Computed values

## Be2Hf intermetallic in P6/mmm, No. 191, (11-20) surface plane, 5.7 Å thin film
r2SCAN results
WF: 4.4 eV

## ZrAuIn intermetallic in P63/mmc, No. 194, (11-20) surface plane, 7.2 Å thin film
PBEsol results
WF: 4.3 eV

## Nb2Se3 (niobium selenide), Ta_Nb center (site 1 of 2) in a sheet, substitution level 1/14
r2SCAN results
unit-cell parameter a: 3.452 Å
relative variation of the area per atom: -0.064 %

## CoI3 in C2/m, sheet, 2 layers
HSE12 results
calculated smallest valence-to-conduction band gap at the same k-point: 2.124 eV

## BaBePH in P3m1
SevenNet-l3i5 (machine-learned potential) results
cell volume per atom: 18 Å³ per atom

## Bi3SbP4S4 in P1
mTASK results
hole effective mass m_h* harmonically averaged over directions: 0.454 m_e

## Au4Cu4Sn intermetallic in I4/m, No. 87, (001) surface plane, 6.5 Å thin film
PBEsol results
mean nearest-neighbour distance: 2.539 Å
vertical distance between the film's topmost and bottommost nuclei: 4.417 Å
shortest interatomic distance: 2.418 Å

## Y3ScAl4 in P4/mmm
r2SCAN+D3(BJ)-ATM results
DOS near E_F (about ±0.2 eV): 0.333 states/eV per atom

## Ti2Rh3Cu intermetallic in P-3m1, No. 164, (10-10) surface plane, 11.1 Å thin film
r2SCAN+SOC results
WF: 4.1 eV

## Ni2AuIn intermetallic in P6mm, No. 183, (10-10) surface plane, 14.6 Å thin film
PBEsol results
surface energy per unit area: 1.4 J/m2

## MoCuAl4 intermetallic in P4/mmm, No. 123
vdW-DF3-opt1 results
DOS near E_F (about ±0.4 eV): 0.504 states/eV per atom

## La8Al2Ge (lanthanum aluminum germanide) in C2/m, No. 12, (001) surface plane, 13.4 Å thin film
MACE-MPA-0 (machine-learned potential) results
surface energy per unit area: 0.8 J/m2

## ZnSe in P42/mnm, (100) surface, 10.3 Å film
r2SCAN+D3(BJ) results
surface energy per unit area: 0.4 J/m2
expt.: ZnSe (F-43m): surface energy = 0.6 J/m² ((110) face, fracture energy, fracture experiments)

## In5PAs2Sb2 in Imm2
PBEsol results
frequency of the lowest Γ-point optical mode (negative values denote imaginary frequencies): 37.24 1/cm

## TiCu6Al6 in C2/m
MS1 results
DOS near E_F (about ±0.4 eV): 0.314 states/eV per atom

## Ir4Co intermetallic in I4/m, No. 87, (110) surface plane, 8.4 Å thin film
SevenNet-l3i5 (machine-learned potential) results
surface energy per unit area: 3.1 J/m2

## ordered Zr0.75Ti0.25Se0.25Te1.75 in P3m1, No. 156, Ti_Te^{0} center (site 6 of 7), 36-atom supercell
HSE06+D3(BJ) results
DOS near E_F (about ±0.4 eV): 0.429 states/eV per atom

## macedonite (TiPbO3), Ir_Pb center, substitution level 1/8
PET-OMat-S (machine-learned potential) results
remark: doubtful: it relaxed to a cell whose proportions differ from the given one's by over 8%
ΔE_sub: 3.4 eV

## Fe3Si4 (iron silicide) in C2/m, No. 12, (010) surface plane, 5.4 Å thin film
r2SCAN results
remark: doubtful
net magnetization: 0.8 μ_B/atom

## B2 VRu in Pm-3m, Fe substituting for V, 25% Fe
BEEF-vdW results
DOS near E_F (about ±0.4 eV): 1.268 states/eV per atom
DOS spin polarization near E_F: -19.75 %
net magnetic moment of the simulation cell (spin only): 3.224 Bohr magnetons
maximum site-projected spin moment: 2.879 Bohr magnetons

## Cd2SPo in I-42d, No. 122
PBEsol results
Hill-averaged shear modulus G_H: 13.62 GPa
Young's modulus (Voigt–Reuss–Hill average): 37.25 GPa
stiffness matrix element C11: 57.98 GPa
stiffness matrix element C12: 40.77 GPa
stiffness matrix element C13: 41.65 GPa
stiffness matrix element C33: 56.45 GPa

## V3WMn4 intermetallic in Pmmm, No. 47
PBEsol results
cell volume per atom: 12 Å³ per atom

## SnSiO3 in R-3, No. 148, Li_i^{0} center, 30-site supercell, all Δμ = 0 relative to the elemental phases
r2SCAN results
defect formation enthalpy ΔH_f: 0.5 eV

## ordered Ti5Ge1.5Si1.5 in Amm2, No. 38, V_Ti^{0} center (next to 2 Ge, 3 Si and 10 Ti), 32-site supercell, all Δμ = 0 relative to the elemental phases
r2SCAN results
defect formation enthalpy ΔH_f: 3.5 eV